According to r²SCAN+U shifted to the HSE06 gap, tin molybdenum oxide (Sn2MoO6) (P4_2/mnm, #136) has a long-wavelength refractive index of 2.15, an optical permittivity ε_opt of 4.63, a RI at 589 nm of 2.23, a long-wavelength Δn of 0.115, a birefringence at 589 nm of 0.104 and an absorption threshold for vertical transitions at α = 1 μm⁻¹ of 2.01 eV.